compound & space group & functional & result & experiment \\
\hline
CsTlPb2F6 & Pmc2_1, No. 26 & r²SCAN+rVV10 & density 7.18 g/cm³; energy above competing phases 25 meV/atom; cohesive energy 3.97 eV/atom & - \\
PbSnF4 & P4/mmm & DFT (r2SCAN) & density 6.59 g/cm³; energy above competing phases 82 meV/atom; cohesive energy 4.01 eV/atom & PbSnF4 (tetragonal, P4/nmm): density = 6.57 g/cm³ (X-ray density) \\
LaAgAs2 & Pnma & DFT (r2SCAN) & density 7.19 g/cm³; energy above competing phases -28 meV/atom; cohesive energy 4.09 eV/atom; states at Fermi level 0.123 per eV per atom & - \\
ScHfCu & I4mm, No. 107 & DFT (PBE) & density 8.27 g/cm³; energy above competing phases 84 meV/atom; cohesive energy 4.79 eV/atom; states at Fermi level 1.47 per eV per atom & - \\
SbCl3F6 & P2/c, No. 13 & r²SCAN+D4 & density 3.24 g/cm³; energy above competing phases -3 meV/atom & - \\
W4GeTe & Pmma, No. 51 & DFT (PBE) & density 13.50 g/cm³; energy above competing phases 226 meV/atom; cohesive energy 6.43 eV/atom; states at Fermi level 0.40 per eV per atom & - \\
Ba2NiC2Te & P2/c, No. 13 & r²SCAN+rVV10 & density 4.81 g/cm³; energy above competing phases 54 meV/atom; cohesive energy 5.31 eV/atom & - \\
Na3NCl6 & C2/m, No. 12 & DFT (r2SCAN) & density 2.03 g/cm³; cohesive energy 2.83 eV/atom & - \\
CsK2P & P6_3mc, No. 186 & r²SCAN+rVV10 & density 2.67 g/cm³; energy above competing phases 21 meV/atom; cohesive energy 1.88 eV/atom & - \\
Rh9Ga5 & C2/m, No. 12 & DFT (PBE) & density 10.71 g/cm³; cohesive energy 5.10 eV/atom; states at Fermi level 0.68 per eV per atom & - \\
ScPS4 (scandium thiophosphate) & C2/m, No. 12 & r²SCAN+rVV10 & density 2.50 g/cm³; energy above competing phases 14 meV/atom; cohesive energy 4.42 eV/atom & - \\
KMnF4 (potassium tetrafluoromanganate(III)) & C2/c, No. 15 & r²SCAN+U & density 3.29 g/cm³ & - \\
O3-LiVO2 & - & r²SCAN+rVV10 & density 4.29 g/cm³; energy above competing phases 41 meV/atom; cohesive energy 5.66 eV/atom & density = 4.4 g/cm³ \\
Ti2WAl & Cmcm, No. 63 & DFT (r2SCAN) & density 7.98 g/cm³; energy above competing phases 7 meV/atom; cohesive energy 5.52 eV/atom; states at Fermi level 0.97 per eV per atom & - \\
MgS (magnesium sulphide) & R3m, No. 160 & DFT (r2SCAN) & density 2.39 g/cm³; energy above competing phases 181 meV/atom; cohesive energy 3.83 eV/atom & MgS (Fm-3m): cohesive energy = 739 kJ/mol (heats of formation); MgS (NaCl type, Fm-3m): density = 2.66 g/cm³ \\
V3Ni12Rh8B6 & Fm-3m & DFT (r2SCAN) & density 9.32 g/cm³; energy above competing phases -25 meV/atom; cohesive energy 5.57 eV/atom; states at Fermi level 0.59 per eV per atom & - \\